DFT results

Within HSE, YAgSnTe3 (P21/m) is found to have a theoretical band gap of 1.28 eV.

C₈H₄CuN₂O₄ (No. 62) was studied in HSE, where its theoretical band gap equals 2.26 eV.

Within HSE, GaCrWO₆ (No. 102) is found to have a theoretical band gap of 3.04 eV.

Within HSE, La3Ga5SiO14 (P3) is found to have a theoretical band gap of 5.54 eV.

Y2RhZn16 (R3m) was studied in r²SCAN, where its theoretical band gap equals 0.00 eV.

NaPrCu₂F₈ (No. 97) was studied in HSE (remark: 4f levels left out), where its theoretical band gap equals 5.57 eV.

MgB₄ (No. 62) was studied in HSE, where its theoretical band gap equals 0.67 eV.

NiPt₃ (No. 187) was studied in HSE, where its theoretical band gap equals 0.00 eV.

MnPdPtO₆ (No. 163) was studied in HSE, where its theoretical band gap equals 1.11 eV.

Within r²SCAN, CaVMnP2 (I-4m2) is found to have a theoretical band gap of 0.00 eV.

Within HSE, VHBrCl6 (P1) is found to have a theoretical band gap of 2.30 eV.

Within r2SCAN+rVV10, BaP₃ (No. 12) is found to have a theoretical band gap of 0.76 eV.

Within r²SCAN, Ta₄CrMn (No. 123) is found to have a theoretical band gap of 0.00 eV.

KAm2NbO6 (C2/m) was studied in HSE, where its theoretical band gap equals 2.95 eV.

Within HSE, KB₅O₇(OH)₂·H₂O (No. 14) is found to have a theoretical band gap of 8.16 eV.

Within HSE, DyErO₂Te (No. 11) (remark: 4f levels left out) is found to have a theoretical band gap of 2.60 eV.

Within r²SCAN, Ni5Pd4 (I4/mmm) is found to have a theoretical band gap of 0.00 eV.

Tl₃Mn₂VF₉ (No. 164) was studied in r2SCAN+U, where its theoretical band gap equals 1.35 eV.

Within r²SCAN, Ra₆Ru₃O₁₂Cl₂ (No. 164) is found to have a theoretical band gap of 0.68 eV.

Sr₂Mg₂P₃ (No. 12) was studied in HSE, where its theoretical band gap equals 1.10 eV.

Na₂ZnF₅ (No. 71) was studied in HSE, where its theoretical band gap equals 0.42 eV.

Within HSE, V(SO4)2 (P1) is found to have a theoretical band gap of 2.38 eV.

CaCrMnP₂ (No. 119) was studied in HSE, where its theoretical band gap equals 0.00 eV.

Ca₂CuO₂I₂ (No. 139) was studied in HSE, where its theoretical band gap equals 2.50 eV.

Sr₃Si₅ (No. 189) was studied in r²SCAN, where its theoretical band gap equals 0.00 eV.

Within HSE, NiSeO₂ (No. 6) is found to have a theoretical band gap of 0.00 eV.

Rh4ZnAl5 (P4/mmm) was studied in r²SCAN, where its theoretical band gap equals 0.00 eV.

C15H14Cl2FNO3 (P-1) was studied in HSE, where its theoretical band gap equals 4.28 eV.

Within r²SCAN, La₂Rh₄PdGe₃ (No. 115) is found to have a theoretical band gap of 0.00 eV.

CsLiMoBr6 (C2) was studied in HSE, where its theoretical band gap equals 1.31 eV.

Sr₂Mn₂O₅ (No. 123) was studied in HSE, where its theoretical band gap equals 1.20 eV.

Within HSE, ordered YNi₂As₁.₅P₀.₅ (No. 115) is found to have a theoretical band gap of 0.00 eV.